hydroxylated monoclinic HfO2(001), with 7.6 bridging OH per nm², surface Hf atom (bonded to 6 O, and to N of the adsorbate; 0.9 Å below the adsorbate-free surface's top heavy atom) beside the adsorbed product of the step O-H* + Hf(NEtMe)4 → O-Hf(NEtMe)3* + HNEtMe, coverage 0.95 per nm² by r²SCAN ΔSCF on r²SCAN+rVV10 geometries (remark: its lab check passed, but had no case like this; the product may have lower forms; less sure for a transition metal in a compound) -> EB(Hf 4f7/2) − EB(substrate Hf 4f7/2) -0.04 eV, initial-state term of ΔEB(Hf 4f7/2) relative to the substrate line -0.07 eV, final-state contribution to the Hf 4f7/2 core-level shift relative to the substrate peak 0.03 eV